Calculated properties

Within rev-vdW-DF2, the reaction Mo(CH2CHCH2)Cp(CO)2* + H* → MoCp(CO)2* + CH3CHCH2* on Mo(321) (remark: the saddle is only one stage's, and another may be higher; the barrier may be far too high, as the path may not begin at the reactant's lowest pose; DFT didn't follow the whole path) is found to have a Mo-C bond length in the transition state (breaking bond) of 3.69 Å, a C-H separation at the saddle point for the nascent bond of 1.16 Å and an absolute value of the transition-state imaginary frequency, frozen slab of 68 cm^-1.